Computed values

1. hydrogen interstitial (H_i) in amorphous Sn-Zn oxide with Sn:Zn = 1:1, EF at the CBM, referenced to ½H2: DD-PBE0 (remark: a learned potential made the glass; not checked against measurements) σ(E_f) over sites, q = +1 0.18 eV, site-to-site spread (1σ) in the formation energy of the -1 state with only the hydride counted for the -1 state 0.28 eV
2. V_O in amorphous In-Si-O (In:Si = 5:1 at. ratio), EF at the CBM, referenced to ½O2: DFT-r2SCAN (remark: a learned potential made the glass; not checked against measurements; some of its traps are shallow in r2SCAN, and may ionise in a larger cell) σ(E_f) over sites, q = 0 0.67 eV
3. V_O in amorphous Ga-Sn-O (Ga:Sn = 1:1 at. ratio), EF at the CBM, referenced to ½O2: HISS (remark: a learned potential made the glass; not checked against measurements) σ(E_f) over sites, q = +2 0.95 eV
4. V_O+H complex in a-InSnO with In:Sn = 1:1, EF = EC, with ½O2 and ½H2 as reference states: DD-PBE0 (remark: a learned potential made the glass; not checked against measurements) σ(E_f) over sites, q = +1 0.44 eV